When monoclinic Rb₂CaSn₂Se₄ [C2/m] is calculated with BEEF-vdW (remark: doubtful: it includes the strain energy of another functional's geometry), the formation energy per atom is -1.1 eV/atom.
We ran MACE-MPA-0 (machine-learned potential) on monoclinic Pb₃Sn₃Te₅Se [C2/m] and found that its formation energy per atom is -0.4 eV/atom.
When rhombohedral Ti₃Ag₃S₈ [R3̄m] is calculated with DFT (LDA), the formation energy per atom is -1.0 eV/atom.
We ran rev-vdW-DF2 on orthorhombic WVS₄ [Pmma] and found that its formation energy per atom is -1.0 eV/atom.
When Cd2Sn2P3As [C2] is calculated with r2SCAN+rVV10 (remark: doubtful: it includes the strain energy of another functional's geometry), the formation energy per atom is -0.2 eV/atom.
We ran DFT-PBEsol on trigonal CsCdBiBr₆ [P312] and found that its formation energy per atom is -1.2 eV/atom.
When orthorhombic TaV₄Pd [Cmmm] is calculated with DFT-r2SCAN, the formation energy per atom is -0.1 eV/atom.
When Hf2ZrIr9 [P4/mmm] is calculated with SCAN (remark: doubtful: it includes the strain energy of another functional's geometry), the formation energy per atom is -0.9 eV/atom.